Relaxed structures from a DFT study of Ti on Ga's site in GaAlSb2 (P-4m2)

They can include metastable forms and reference structures, such as a clean host or a free molecule. Learned potentials proposed many of the starting structures, and made any amorphous part.

A periodic cell (Al12Ga11Sb24Ti, charge +1), relaxed in r2SCAN+rVV10:
48
Lattice="-4.3383 -8.6766 -6.1288 4.3383 -8.6766 6.1288 -8.6766 4.3383 6.1288" pbc="T T T"
Ti -4.343 -8.667 -6.078
Al -6.524 -6.505 -3.048
Sb -2.182 -13.018 -1.529
Sb -6.494 -8.682 -1.527
Sb -2.172 -8.672 -1.529
Sb -6.508 -4.334 -1.528
Sb -2.182 -4.322 -1.523
Ga -4.333 -8.679 0.003
Ga -8.648 -4.345 0.026
Ga -4.345 -4.349 0.006
Sb 0.004 -15.097 1.538
Sb -4.334 -10.848 1.518
Sb -0.003 -10.828 1.521
Sb -8.674 -6.523 1.52
Sb -4.335 -6.514 1.516
Sb 0.001 -6.525 1.522
Sb -8.67 -2.162 1.517
Sb -4.341 -2.178 1.518
Sb -0.005 -2.244 1.525
Al -6.507 -10.832 3.045
Al -2.172 -10.851 3.06
Al -10.832 -6.508 3.071
Al -6.501 -6.503 3.056
Al -2.171 -6.504 3.058
Al -10.82 -2.158 3.075
Al -6.505 -2.179 3.061
Al -2.192 -2.18 3.081
Sb -6.499 -13.017 4.606
Sb -6.49 -8.673 4.588
Sb -2.175 -8.678 4.582
Sb 2.138 -8.676 4.613
Sb -6.505 -4.343 4.596
Sb -2.173 -4.348 4.603
Sb -6.49 -0.006 4.588
Ga -4.33 -8.675 6.122
Ga -8.671 -8.62 6.076
Ga -8.672 -4.336 6.11
Ga -4.339 -4.343 6.123
Ga -0.007 -4.328 6.126
Ga -8.669 -0.057 6.078
Ga -4.33 -0.006 6.122
Ga -0.051 -8.677 6.157
Sb -4.336 -6.509 7.639
Sb 0 -6.493 7.648
Sb -4.335 -2.178 7.637
Al -6.501 -6.518 9.171
Al -2.171 -6.525 9.177
Al -6.499 -2.153 9.176

A periodic cell (Al12Ga11Sb24Ti, charge -1, atomic moments summing to 1.5 μB), relaxed in r2SCAN+rVV10:
48
Lattice="-4.3383 -8.6766 -6.1288 4.3383 -8.6766 6.1288 -8.6766 4.3383 6.1288" pbc="T T T"
Ti -4.34 -8.67 -6.119
Al -2.168 -10.876 -3.044
Al -6.5 -6.478 -3.045
Al -2.163 -6.458 -3.041
Sb -2.157 -8.666 -1.552
Sb -2.163 -13.044 -1.527
Sb -6.506 -8.675 -1.536
Sb -6.492 -4.322 -1.506
Sb -2.143 -4.306 -1.508
Ga -0.009 -13.022 0.01
Ga -4.323 -8.665 -0.026
Ga -0.01 -8.678 -0.007
Ga -8.666 -4.331 -0.01
Ga -4.317 -4.322 0.007
Sb -4.318 -10.832 1.485
Sb -0.013 -10.845 1.493
Sb -8.68 -6.506 1.519
Sb -4.338 -6.506 1.515
Sb -0.016 -6.513 1.494
Sb -8.683 -2.167 1.524
Sb -4.332 -2.157 1.528
Sb 0.011 -15.121 1.587
Sb 0.004 -2.224 1.585
Al -6.473 -10.852 3.035
Al 2.14 -10.851 3.038
Al 2.136 -6.521 3.043
Al -2.168 -10.849 3.058
Al -6.512 -6.512 3.061
Al -2.171 -6.514 3.063
Al -6.508 -2.163 3.061
Al -2.165 -2.201 3.091
Sb -6.449 -13.013 4.548
Sb 2.112 -8.692 4.543
Sb -6.525 -8.687 4.587
Sb -2.197 -8.685 4.598
Sb -2.195 -4.362 4.625
Sb -6.513 -4.338 4.596
Sb -6.502 0.007 4.594
Ga -4.362 -8.681 6.121
Ga -0.012 -8.686 6.095
Ga 0.002 -4.349 6.121
Ga -8.66 0.009 6.149
Ga -4.333 -0.002 6.126
Ga -4.357 -4.349 6.151
Sb 0.021 -6.528 7.631
Sb -4.342 -6.523 7.656
Sb -4.343 -2.168 7.655
Al -2.136 -6.503 9.171

A periodic cell (Al12Ga11Sb24Ti, charge -3, atomic moments summing to 1.5 μB), relaxed in r2SCAN+rVV10:
48
Lattice="-4.3383 -8.6766 -6.1288 4.3383 -8.6766 6.1288 -8.6766 4.3383 6.1288" pbc="T T T"
Al -2.151 -10.875 -3
Al -6.463 -6.483 -3.028
Al -2.148 -6.447 -3.006
Sb -2.132 -13.079 -1.526
Sb -6.495 -8.667 -1.498
Sb -2.124 -8.659 -1.536
Sb -6.459 -4.313 -1.499
Sb -2.095 -4.265 -1.519
Ga -4.3 -13.032 0.014
Ga -8.658 -8.672 0.024
Ga -4.293 -8.664 0.002
Ga -0.011 -8.669 0.041
Ga -8.688 -4.321 -0.049
Ga -4.269 -4.318 0.017
Ga 0.013 -13.175 0.073
Ga 0.052 -4.179 0.08
Sb -0.04 -10.907 1.409
Sb -0.043 -6.445 1.423
Sb -4.321 -10.831 1.498
Sb -8.692 -6.485 1.52
Sb -4.347 -6.506 1.529
Sb -8.686 -2.174 1.526
Sb -4.322 -2.159 1.549
Sb 0.043 -15.319 1.608
Sb 0.047 -2.028 1.607
Al -6.482 -10.885 3.046
Al -2.141 -10.851 3.049
Al 2.095 -10.885 2.97
Al 2.089 -6.49 2.988
Al -6.529 -6.53 3.071
Al -2.154 -6.518 3.055
Al -2.125 -2.175 3.101
Al -6.513 -2.15 3.074
Sb 1.973 -8.694 4.396
Sb -6.546 -13.019 4.603
Sb -6.529 -8.712 4.583
Sb -2.189 -8.688 4.596
Sb -2.158 -4.36 4.612
Sb -6.524 -4.341 4.601
Sb -6.486 0.021 4.601
Ti 4.148 -8.673 6.006
Ga -4.356 -8.691 6.115
Ga -0.015 -8.689 6.126
Ga -4.336 -4.358 6.129
Sb -4.342 -6.525 7.647
Sb -4.352 -2.184 7.644
Sb 0.034 -6.531 7.652
Al -2.135 -6.484 9.187

A periodic cell (Al12Ga11Sb24Ti, charge -3, atomic moments summing to 2.2 μB), relaxed in r2SCAN+rVV10 with forces of up to 0.10 eV/Å left:
48
Lattice="-4.3383 -8.6766 -6.1288 4.3383 -8.6766 6.1288 -8.6766 4.3383 6.1288" pbc="T T T"
Al -6.477 -6.476 -3.064
Al -2.159 -10.882 -3.042
Al -2.175 -6.446 -3.031
Sb -2.132 -8.664 -1.576
Sb -2.178 -13.066 -1.534
Sb -6.49 -8.667 -1.535
Sb -6.449 -4.305 -1.534
Sb -2.136 -4.28 -1.51
Ga -0.035 -13.065 0.033
Ga -8.658 -8.67 0.005
Ga -4.29 -8.674 -0.015
Ga -8.606 -4.321 0.007
Ga -4.301 -4.303 0.026
Ga 0.019 -4.293 0.05
Sb -4.35 -10.851 1.482
Sb -0.033 -10.854 1.473
Sb -8.673 -6.502 1.533
Sb -4.348 -6.505 1.505
Sb -0.04 -6.498 1.487
Sb -4.335 -2.137 1.527
Sb 0.029 -15.199 1.56
Sb -8.688 -2.168 1.56
Sb 0.029 -2.16 1.575
Al -2.183 -10.843 3.039
Al 2.114 -10.831 3.035
Al 2.119 -6.533 3.031
Al -6.484 -10.878 3.055
Al -6.502 -6.527 3.069
Al -2.188 -6.514 3.054
Al -6.497 -2.152 3.072
Al -2.145 -2.184 3.074
Sb 2.073 -8.683 4.539
Sb -6.421 -13.018 4.594
Sb -6.543 -8.698 4.602
Sb -2.259 -8.682 4.574
Sb -2.171 -4.36 4.601
Sb -6.489 -4.341 4.587
Sb -6.504 0.012 4.604
Ga -0.059 -8.688 6.074
Ga -4.321 -4.356 6.148
Ga 0.006 -4.379 6.146
Ga -8.668 -4.332 6.115
Ga -4.386 -8.688 6.152
Sb 0.012 -6.547 7.637
Sb -4.354 -6.519 7.675
Sb -4.35 -2.173 7.655
Al -2.134 -6.488 9.19
Ti -4.361 -4.346 12.19

A periodic cell (Al12Ga11Sb24Ti, charge -2, atomic moments summing to 1.1 μB), relaxed in r2SCAN+rVV10:
48
Lattice="-4.3383 -8.6766 -6.1288 4.3383 -8.6766 6.1288 -8.6766 4.3383 6.1288" pbc="T T T"
Al -2.176 -10.87 -3.027
Al -6.506 -6.486 -3.027
Al -2.161 -6.46 -3.028
Sb -2.145 -13.052 -1.535
Sb -6.512 -8.67 -1.507
Sb -2.156 -8.663 -1.539
Sb -6.473 -4.315 -1.504
Sb -2.121 -4.295 -1.524
Ga 0.01 -13.092 0.049
Ga -4.314 -13.02 -0.005
Ga -8.672 -8.684 0.024
Ga -4.32 -8.659 -0.008
Ga -0.022 -8.678 0.014
Ga -8.667 -4.328 -0.023
Ga -4.287 -4.331 0.018
Sb -0.029 -10.867 1.464
Sb -4.314 -10.822 1.483
Sb -8.698 -6.499 1.519
Sb -4.353 -6.514 1.53
Sb -0.032 -6.494 1.465
Sb -8.692 -2.168 1.52
Sb -4.341 -2.16 1.534
Sb 0.002 -15.219 1.609
Sb -0.001 -2.127 1.592
Al 2.117 -10.858 3.015
Al -6.471 -10.839 3.021
Al 2.107 -6.518 3.031
Al -2.161 -10.841 3.06
Al -6.532 -6.523 3.071
Al -2.167 -6.52 3.059
Al -6.52 -2.158 3.068
Al -2.168 -2.177 3.097
Sb -6.446 -13.013 4.514
Sb 2.09 -8.697 4.517
Sb -6.519 -8.696 4.589
Sb -2.183 -8.683 4.602
Sb -2.175 -4.358 4.606
Sb -6.525 -4.34 4.601
Sb -6.489 0.013 4.592
Ga -4.351 -8.679 6.121
Ga -0.004 -8.694 6.112
Ga -4.343 -4.353 6.134
Ga -8.638 0.071 6.177
Sb -4.348 -6.518 7.65
Sb 0.03 -6.531 7.622
Sb -4.356 -2.185 7.656
Al -2.13 -6.514 9.155
Ti -4.347 -4.329 12.208

A periodic cell (Al12Ga11Sb24Ti, charge -2, atomic moments summing to 1.9 μB), relaxed in r2SCAN+rVV10:
48
Lattice="-4.3383 -8.6766 -6.1288 4.3383 -8.6766 6.1288 -8.6766 4.3383 6.1288" pbc="T T T"
Al -2.188 -10.887 -3.035
Al -6.513 -6.468 -3.041
Al -2.185 -6.444 -3.026
Sb -2.162 -8.665 -1.555
Sb -2.16 -13.061 -1.531
Sb -6.51 -8.666 -1.54
Sb -6.487 -4.301 -1.5
Sb -2.138 -4.29 -1.501
Ga -0.012 -13.04 0.034
Ga -8.67 -8.673 0.001
Ga -4.327 -8.663 -0.023
Ga -0.015 -8.679 -0.013
Ti -12.931 -4.327 -0.001
Ga -8.658 -4.322 -0.004
Ga -4.309 -4.31 0.021
Ga 0.022 -4.315 0.045
Sb -4.325 -10.838 1.466
Sb -0.018 -10.839 1.491
Sb -8.693 -6.5 1.526
Sb -4.344 -6.508 1.51
Sb -0.023 -6.524 1.492
Sb -8.7 -2.168 1.54
Sb -4.338 -2.141 1.523
Sb -0.005 -15.149 1.599
Sb -0.01 -2.191 1.587
Al -6.477 -10.841 3.017
Al -2.18 -10.839 3.052
Al 2.13 -10.825 3.052
Al 2.13 -6.55 3.05
Al -6.515 -6.522 3.062
Al -2.181 -6.528 3.061
Al -6.51 -2.154 3.059
Al -2.173 -2.192 3.089
Sb -6.406 -13.013 4.502
Sb -6.531 -8.692 4.592
Sb -2.198 -8.688 4.595
Sb 2.184 -8.691 4.591
Sb -2.192 -4.37 4.611
Sb -6.514 -4.339 4.588
Sb -6.505 0.011 4.596
Ga -4.362 -8.688 6.122
Ga 0.016 -8.692 6.067
Ga -4.352 -4.359 6.141
Ga 0.006 -4.372 6.124
Sb 0.018 -6.548 7.623
Sb -4.355 -2.172 7.645
Sb -4.362 -6.527 7.654
Al -2.144 -6.514 9.153

A periodic cell (Al12Ga11Sb24Ti, atomic moments summing to 0.9 μB), relaxed in r2SCAN+rVV10:
48
Lattice="-4.3383 -8.6766 -6.1288 4.3383 -8.6766 6.1288 -8.6766 4.3383 6.1288" pbc="T T T"
Ti -4.346 -8.664 -6.095
Al -6.513 -6.493 -3.054
Sb -2.177 -13.027 -1.532
Sb -6.498 -8.679 -1.535
Sb -2.166 -8.67 -1.542
Sb -6.487 -4.33 -1.521
Sb -2.156 -4.317 -1.526
Ga -8.667 -8.682 -0.003
Ga -4.328 -8.676 -0.009
Ga -8.64 -4.341 0.004
Ga -4.321 -4.335 0.001
Sb 0.003 -15.094 1.547
Sb -4.332 -10.844 1.51
Sb -0.006 -10.828 1.511
Sb -8.67 -6.515 1.519
Sb -4.334 -6.51 1.512
Sb -0.005 -6.524 1.509
Sb -8.674 -2.168 1.52
Sb -4.338 -2.17 1.522
Sb 0.005 -2.243 1.539
Al -6.497 -10.849 3.052
Al -2.17 -10.848 3.062
Al -10.837 -6.519 3.07
Al -6.502 -6.51 3.059
Al -2.171 -6.511 3.06
Al 2.159 -6.51 3.051
Al -6.506 -2.174 3.061
Al -2.175 -2.186 3.075
Al -10.834 -2.145 3.072
Sb -6.46 -13.018 4.6
Sb -6.511 -8.68 4.59
Sb -2.198 -8.68 4.594
Sb 2.108 -8.679 4.596
Sb -2.181 -4.351 4.606
Sb -6.507 -4.343 4.595
Sb -6.493 -0.004 4.591
Ga -4.353 -8.678 6.126
Ga -0.047 -8.682 6.128
Ga -8.684 -8.636 6.105
Ga -8.678 -4.337 6.114
Ga -4.346 -4.347 6.133
Ga -0.005 -4.337 6.125
Ga -8.663 -0.033 6.112
Sb -4.339 -6.513 7.65
Sb 0.001 -6.509 7.643
Sb -4.338 -2.177 7.648
Al -6.516 -6.506 9.175
Al -2.16 -6.51 9.185

A periodic cell (Al24Ga23Sb48Ti, atomic moments summing to 0.9 μB), relaxed in r2SCAN+rVV10:
96
Lattice="8.6766 0 -12.2576 4.3383 13.0149 -6.1288 8.6766 4.3383 12.2576" pbc="T T T"
Sb 10.838 8.678 -13.775
Sb 10.856 13.017 -13.789
Sb 15.178 13.019 -13.795
Ga 13.015 8.677 -12.26
Ga 13.019 13.015 -12.261
Ti 8.67 0.001 -12.244
Sb 8.68 2.244 -10.729
Sb 8.676 6.547 -10.738
Sb 13.015 6.513 -10.734
Sb 13.019 10.849 -10.736
Sb 8.683 10.86 -10.741
Sb 17.349 15.181 -10.742
Al 10.851 2.19 -9.189
Al 6.51 6.51 -9.195
Al 10.844 6.512 -9.197
Al 15.189 10.847 -9.195
Al 6.521 10.851 -9.199
Al 10.85 10.851 -9.197
Sb 6.511 8.682 -7.656
Sb 10.845 8.684 -7.656
Sb 15.189 8.68 -7.651
Sb 6.556 13.022 -7.656
Sb 10.878 13.02 -7.653
Sb 15.197 13.018 -7.654
Sb 6.497 4.341 -7.649
Sb 10.861 4.354 -7.64
Ga 4.347 0.003 -6.137
Ga 8.678 4.342 -6.135
Ga 13.025 4.346 -6.118
Ga 4.342 8.632 -6.133
Ga 8.679 8.679 -6.131
Ga 13.017 8.685 -6.137
Ga 8.716 13.018 -6.134
Ga 13.034 13.02 -6.13
Ga 17.362 13.015 -6.132
Sb 4.342 2.168 -4.609
Sb 8.678 2.176 -4.613
Sb 4.335 6.483 -4.603
Sb 8.677 6.513 -4.607
Sb 13.011 6.528 -4.606
Sb 4.336 10.777 -4.593
Sb 8.683 10.851 -4.606
Sb 13.016 10.855 -4.61
Sb 17.353 10.851 -4.607
Sb 13.018 15.189 -4.605
Sb 17.346 15.187 -4.609
Al 2.176 2.174 -3.07
Al 6.511 2.168 -3.069
Al 10.844 2.168 -3.068
Al 6.506 6.508 -3.067
Al 10.843 6.51 -3.063
Al 15.174 6.511 -3.068
Al 6.513 10.833 -3.062
Al 10.85 10.844 -3.063
Al 15.183 10.849 -3.069
Al 15.184 15.183 -3.061
Al 19.512 15.175 -3.061
Sb 2.168 4.344 -1.526
Sb 6.496 4.339 -1.528
Sb 10.806 4.34 -1.526
Sb 15.12 4.34 -1.531
Sb 6.516 8.674 -1.514
Sb 10.847 8.678 -1.518
Sb 15.181 8.684 -1.527
Sb 10.849 13.018 -1.523
Sb 15.177 13.016 -1.522
Ga 4.334 4.34 -0.001
Ga 8.654 4.339 0.003
Ga 12.965 4.338 -0.006
Ga 8.682 8.672 0.007
Ga 13.017 8.678 0.002
Ga 17.35 8.733 -0.011
Ga 8.672 13.013 -0.013
Ga 13.014 13.019 0.006
Ga 17.346 13.037 -0.004
Sb 4.342 2.176 1.523
Sb 8.678 6.508 1.53
Sb 13.011 6.511 1.522
Sb 8.678 10.853 1.518
Sb 13.015 10.851 1.525
Sb 13.016 15.194 1.531
Al 6.511 2.172 3.064
Al 6.507 6.508 3.066
Al 10.848 6.51 3.067
Al 15.181 6.518 3.066
Al 10.845 10.845 3.061
Al 10.835 15.181 3.057
Sb 6.51 4.342 4.608
Sb 10.848 4.342 4.606
Sb 10.842 8.681 4.608
Sb 10.85 13.014 4.602
Ga 8.681 4.338 6.129
Ga 8.678 8.672 6.136
Ga 13.008 8.666 6.132
Sb 8.674 6.504 7.659
Al 10.845 10.849 9.19

A periodic cell (Al24Ga23Sb48Ti, charge +1), relaxed in r2SCAN+rVV10:
96
Lattice="8.6766 0 -12.2576 4.3383 13.0149 -6.1288 8.6766 4.3383 12.2576" pbc="T T T"
Sb 10.846 8.674 -13.777
Sb 10.851 13.014 -13.779
Sb 15.183 13.016 -13.778
Ti 8.673 0.002 -12.253
Ga 13.016 8.677 -12.254
Ga 13.017 13.012 -12.252
Sb 8.676 2.217 -10.728
Sb 8.68 6.519 -10.727
Sb 13.017 6.507 -10.737
Sb 8.682 10.844 -10.741
Sb 13.016 10.844 -10.735
Sb 17.347 15.183 -10.744
Al 10.867 2.173 -9.18
Al 10.853 6.511 -9.194
Al 10.848 10.847 -9.194
Al 15.185 10.845 -9.195
Al 15.184 15.181 -9.195
Sb 6.512 4.345 -7.651
Sb 10.847 4.344 -7.652
Sb 6.52 8.672 -7.659
Sb 10.849 8.68 -7.655
Sb 15.187 8.678 -7.655
Sb 6.539 13.015 -7.658
Sb 10.856 13.018 -7.658
Sb 15.183 13.014 -7.657
Ga 8.681 4.336 -6.127
Ga 13.022 4.338 -6.133
Ga 8.685 8.672 -6.131
Ga 13.02 8.68 -6.136
Ga 8.719 13.019 -6.102
Ga 13.02 13.013 -6.127
Ga 17.346 13.009 -6.132
Sb 4.342 2.168 -4.612
Sb 8.678 2.168 -4.607
Sb 4.342 6.491 -4.603
Sb 8.676 6.507 -4.608
Sb 13.01 6.509 -4.613
Sb 4.337 10.802 -4.603
Sb 8.68 10.837 -4.606
Sb 13.011 10.844 -4.611
Sb 17.347 10.845 -4.609
Sb 13.011 15.183 -4.611
Sb 17.345 15.175 -4.608
Al 6.509 2.172 -3.067
Al 6.512 6.51 -3.064
Al 10.845 6.514 -3.067
Al 15.183 6.527 -3.085
Al 6.525 10.845 -3.051
Al 10.85 10.847 -3.063
Al 15.178 10.854 -3.071
Al 19.516 10.855 -3.075
Al 15.175 15.186 -3.065
Al 19.5 15.181 -3.053
Sb 2.177 4.346 -1.534
Sb 6.511 4.338 -1.528
Sb 10.83 4.34 -1.535
Sb 15.146 4.339 -1.532
Sb 6.506 8.675 -1.52
Sb 10.844 8.678 -1.526
Sb 15.173 8.682 -1.532
Sb 10.846 13.017 -1.528
Sb 15.181 13.018 -1.527
Ga 4.346 4.347 -0.008
Ga 8.672 4.338 0.004
Ga 12.965 4.338 0.021
Ga 8.679 8.675 -0.002
Ga 13.009 8.683 -0.003
Ga 17.351 8.728 -0.035
Ga 8.684 13.01 -0.004
Ga 13.013 13.009 -0.007
Ga 17.347 13.017 -0.008
Sb 4.344 2.184 1.52
Sb 8.675 6.508 1.52
Sb 13.01 6.516 1.521
Sb 8.672 10.844 1.516
Sb 13.009 10.847 1.52
Sb 13.015 15.183 1.511
Al 10.844 15.166 3.043
Al 15.184 15.166 3.044
Al 6.512 2.172 3.067
Al 6.509 6.511 3.063
Al 10.84 6.509 3.063
Al 15.163 6.51 3.078
Al 10.84 10.842 3.056
Al 15.178 10.842 3.055
Sb 6.51 4.342 4.602
Sb 10.85 4.34 4.6
Sb 10.844 8.677 4.6
Sb 10.835 13.011 4.599
Ga 8.681 4.338 6.118
Ga 13.014 4.337 6.124
Ga 8.678 8.681 6.122
Ga 13.01 8.669 6.119
Ga 13.014 12.963 6.095
Sb 8.676 6.507 7.639
Al 10.844 6.526 9.173

A periodic cell (Al24Ga23Sb48Ti, charge -1, atomic moments summing to 1.5 μB), relaxed in r2SCAN+rVV10:
96
Lattice="8.6766 0 -12.2576 4.3383 13.0149 -6.1288 8.6766 4.3383 12.2576" pbc="T T T"
Al 10.854 10.818 -15.306
Sb 10.842 8.66 -13.765
Sb 10.855 13.017 -13.794
Sb 15.179 13.012 -13.807
Ti 8.675 0 -12.257
Ga 8.682 8.677 -12.253
Ga 13.023 13.015 -12.269
Ga 8.673 4.359 -12.227
Ga 13.02 8.673 -12.25
Sb 8.693 10.846 -10.751
Sb 17.338 15.167 -10.755
Sb 8.682 2.232 -10.684
Sb 8.675 6.532 -10.723
Sb 13.019 6.503 -10.73
Sb 13.022 10.85 -10.735
Al 6.517 2.199 -9.181
Al 10.844 2.206 -9.175
Al 6.508 6.522 -9.186
Al 10.848 6.519 -9.189
Al 6.537 10.857 -9.205
Al 10.851 10.858 -9.199
Al 15.193 10.85 -9.196
Sb 10.837 8.692 -7.659
Sb 15.187 8.684 -7.653
Sb 6.575 13.018 -7.695
Sb 10.88 13.022 -7.653
Sb 15.202 13.017 -7.652
Sb 6.503 4.359 -7.641
Sb 10.863 4.363 -7.63
Sb 6.504 8.689 -7.649
Ga 4.354 0.001 -6.139
Ga 4.345 4.339 -6.126
Ga 8.68 4.345 -6.126
Ga 13.024 4.35 -6.111
Ga 4.34 8.662 -6.104
Ga 8.672 8.688 -6.127
Ga 13.005 8.692 -6.147
Ga 8.704 13.019 -6.148
Ga 13.038 13.023 -6.131
Ga 17.368 13.02 -6.127
Sb 4.355 2.174 -4.623
Sb 8.681 2.168 -4.612
Sb 4.337 6.489 -4.6
Sb 8.675 6.515 -4.606
Sb 13.001 6.535 -4.617
Sb 4.339 10.782 -4.555
Sb 17.356 10.847 -4.604
Sb 8.674 10.854 -4.603
Sb 13.019 10.852 -4.61
Sb 13.014 15.187 -4.598
Sb 17.361 15.188 -4.604
Al 2.199 2.164 -3.076
Al 6.515 2.174 -3.067
Al 10.845 2.172 -3.066
Al 2.171 6.498 -3.056
Al 6.508 6.507 -3.06
Al 10.84 6.515 -3.061
Al 15.156 6.508 -3.072
Al 6.503 10.811 -3.052
Al 10.845 10.845 -3.07
Al 15.185 10.84 -3.061
Al 15.192 15.185 -3.065
Sb 15.115 4.336 -1.573
Sb 2.155 4.331 -1.518
Sb 6.49 4.339 -1.519
Sb 10.811 4.342 -1.525
Sb 6.526 8.66 -1.498
Sb 10.848 8.681 -1.515
Sb 15.191 8.675 -1.519
Sb 10.845 13.011 -1.525
Sb 15.186 13.014 -1.522
Ga 4.323 4.332 0.004
Ga 8.655 4.335 0
Ga 12.989 4.336 -0.025
Ga 8.686 8.664 0.021
Ga 13.022 8.672 0.004
Ga 8.658 13.007 -0.024
Ga 13.015 13.02 0.005
Sb 4.334 2.166 1.529
Sb 8.681 6.495 1.537
Sb 13.021 6.5 1.524
Sb 8.684 10.848 1.519
Sb 13.016 10.846 1.524
Sb 13.017 15.183 1.535
Al 10.817 15.187 3.048
Al 6.502 2.171 3.067
Al 6.508 6.509 3.073
Al 10.857 6.506 3.068
Al 10.849 10.853 3.07
Sb 6.513 4.34 4.613
Sb 10.85 4.338 4.609
Sb 10.847 8.678 4.608
Sb 10.857 13.021 4.607
Ga 8.682 4.338 6.14
Ga 8.678 8.669 6.138
Sb 8.676 6.506 7.667

A periodic cell (Al24Ga23Sb48Ti, atomic moments summing to 0.8 μB), relaxed in r2SCAN+rVV10:
96
Lattice="8.6766 0 -12.2576 4.3383 13.0149 -6.1288 8.6766 4.3383 12.2576" pbc="T T T"
Sb 10.842 8.673 -13.775
Sb 10.854 13.018 -13.792
Sb 15.181 13.018 -13.794
Ga 13.018 8.679 -12.259
Ga 13.019 13.013 -12.263
Sb 8.68 2.25 -10.724
Sb 8.678 6.542 -10.726
Sb 13.017 6.51 -10.737
Sb 13.02 10.847 -10.736
Sb 8.683 10.854 -10.739
Sb 17.344 15.178 -10.744
Al 10.855 2.188 -9.188
Al 10.851 6.519 -9.194
Al 6.517 10.849 -9.198
Al 15.189 10.849 -9.196
Al 10.852 10.852 -9.196
Sb 6.508 4.35 -7.651
Sb 6.512 8.68 -7.653
Sb 10.848 8.687 -7.654
Sb 15.188 8.682 -7.653
Sb 6.566 13.021 -7.656
Sb 10.882 13.021 -7.658
Sb 15.197 13.017 -7.655
Sb 10.856 4.353 -7.649
Ga 4.348 0.003 -6.136
Ga 8.682 4.339 -6.133
Ga 13.021 4.344 -6.121
Ga 4.343 8.627 -6.131
Ga 8.681 8.68 -6.13
Ga 13.018 8.686 -6.136
Ga 8.726 13.017 -6.132
Ga 13.036 13.022 -6.129
Ga 17.361 13.014 -6.131
Sb 4.344 2.169 -4.613
Sb 8.677 2.168 -4.614
Sb 4.34 6.479 -4.602
Sb 8.674 6.509 -4.611
Sb 13.007 6.52 -4.61
Sb 4.339 10.776 -4.595
Sb 8.682 10.847 -4.606
Sb 17.348 10.848 -4.605
Sb 13.016 10.852 -4.61
Sb 13.011 15.188 -4.603
Sb 17.349 15.181 -4.605
Al 2.178 2.175 -3.072
Al 6.512 2.174 -3.069
Al 10.842 2.171 -3.067
Al 6.51 6.509 -3.064
Al 10.839 6.516 -3.066
Al 15.171 6.516 -3.068
Al 6.515 10.836 -3.061
Al 10.849 10.848 -3.064
Al 19.519 10.849 -3.069
Al 15.179 10.853 -3.064
Al 15.181 15.189 -3.064
Al 19.517 15.175 -3.06
Sb 2.167 4.345 -1.529
Sb 6.497 4.34 -1.526
Sb 10.805 4.343 -1.532
Sb 15.11 4.341 -1.532
Sb 6.515 8.674 -1.518
Sb 10.848 8.68 -1.521
Sb 15.182 8.685 -1.524
Sb 10.848 13.018 -1.524
Sb 15.179 13.023 -1.521
Ga 4.333 4.34 -0.002
Ga 8.654 4.339 0.003
Ga 12.955 4.337 -0.002
Ti 17.344 4.343 0.01
Ga 8.681 8.672 0.005
Ga 13.016 8.677 0.003
Ga 17.353 8.737 -0.004
Ga 8.673 13.012 -0.013
Ga 13.013 13.019 0.007
Ga 17.35 13.03 -0.002
Sb 4.345 2.173 1.521
Sb 8.672 6.505 1.527
Sb 13.009 6.507 1.525
Sb 8.678 10.846 1.516
Sb 13.009 10.847 1.524
Sb 13.014 15.19 1.529
Al 6.507 2.175 3.069
Al 6.505 6.512 3.068
Al 10.842 6.51 3.067
Al 15.18 6.523 3.067
Al 10.841 10.847 3.065
Al 15.18 10.854 3.061
Al 10.832 15.183 3.056
Sb 6.51 4.344 4.61
Sb 10.85 4.342 4.607
Sb 10.841 8.676 4.608
Sb 10.85 13.016 4.603
Ga 8.682 4.34 6.13
Ga 8.675 8.674 6.136
Ga 13.015 8.667 6.124
Sb 8.674 6.504 7.66

A periodic cell (Al12Ga11Sb24Ti, charge +1), relaxed in HSE06:
48
Lattice="-4.3383 -8.6766 -6.1288 4.3383 -8.6766 6.1288 -8.6766 4.3383 6.1288" pbc="T T T"
Ti -4.341 -8.667 -6.091
Al -6.528 -6.511 -3.052
Sb -2.182 -13.014 -1.532
Sb -6.495 -8.68 -1.53
Sb -2.174 -8.675 -1.533
Sb -6.512 -4.34 -1.532
Sb -2.179 -4.327 -1.53
Ga -4.334 -8.675 0.004
Ga -8.654 -4.344 0.03
Ga -4.344 -4.345 0.002
Sb 0.001 -15.12 1.536
Sb -4.334 -10.846 1.523
Sb 0 -10.835 1.526
Sb -8.67 -6.525 1.525
Sb -4.335 -6.508 1.519
Sb 0.006 -6.518 1.523
Sb -8.673 -2.161 1.521
Sb -4.339 -2.18 1.523
Sb -0.004 -2.221 1.525
Al -6.51 -10.834 3.047
Al -2.17 -10.85 3.064
Al -10.83 -6.504 3.067
Al -6.499 -6.505 3.059
Al -2.169 -6.504 3.058
Al -10.823 -2.164 3.072
Al -6.505 -2.179 3.059
Al -2.189 -2.174 3.079
Sb -6.502 -13.014 4.606
Sb -6.491 -8.679 4.584
Sb -2.173 -8.676 4.584
Sb 2.15 -8.675 4.61
Sb -6.508 -4.342 4.591
Sb -2.176 -4.346 4.597
Sb -6.489 -0.008 4.584
Ga -4.333 -8.675 6.124
Ga -8.671 -8.631 6.076
Ga -8.673 -4.337 6.113
Ga -4.344 -4.342 6.121
Ga -0.011 -4.329 6.128
Ga -8.667 -0.042 6.077
Ga -4.33 -0.007 6.123
Ga -0.042 -8.681 6.155
Sb -4.335 -6.508 7.644
Sb -4.336 -2.177 7.641
Sb -0.008 -6.497 7.651
Al -6.497 -6.519 9.176
Al -2.177 -6.523 9.184
Al -6.495 -2.151 9.18
